Simulation summary

NiSi (Pnma, #62), self-supporting film (orientation (010), thickness 0.67 nm), 4-atomic-layer slab, ordered F adsorption on the top side at a coverage of 3.5 × 10¹⁴ atoms/cm², conduction along [001] at 300 K by PBEsol on rescaled r2SCAN geometries (remark: not checked against measurements) -> ballistic conductance per width G/W at -0.2 eV relative to the Fermi level 3.18 G₀/nm, ballistic conductance per width G/W at -0.1 eV relative to the Fermi level 2.89 G₀/nm, ballistic conductance per width G/W at +0.1 eV relative to the Fermi level 3.16 G₀/nm, ballistic conductance per width G/W at +0.2 eV relative to the Fermi level 3.79 G₀/nm